{"formula": "CaMg", "sg": "R-3m", "case": "C2/m order", "xc": "PBE+D3(BJ)", "volume [Å³ per atom]": 32.5}
{"formula": "HfVS₄", "sg": "P-3m1, trigonal", "case": "-1% biaxial strain in the (0001) plane", "xc": "PBE+D3(BJ)", "volume [Å³ per atom]": 18.6}
{"formula": "YSc2N3", "sg": "P-3m1", "xc": "revPBE", "volume [Å³ per atom]": 12.8}
{"formula": "CaAl2HfO6", "sg": "Pmma", "case": "Pmma order with 67% unlike pairs", "xc": "DFT-PBEsol", "volume [Å³ per atom]": 9.8}
{"formula": "La₂TaAsO₈", "sg": "Cm, monoclinic", "case": "-1% biaxial strain in the (001) plane", "xc": "DFT-PBEsol", "volume [Å³ per atom]": 12.6}
{"formula": "La₂ScAl₃O₉", "sg": "Cmmm, orthorhombic", "xc": "DFT-PBE", "volume [Å³ per atom]": 10.6}
{"formula": "Ta₆NbMn₆C₈", "sg": "P6/m, hexagonal", "xc": "DFT-PBE", "volume [Å³ per atom]": 11.3}
{"formula": "CuAuClI", "sg": "Pmm2, orthorhombic", "xc": "PET-OMat-S (machine-learned potential)", "volume [Å³ per atom]": 27.4}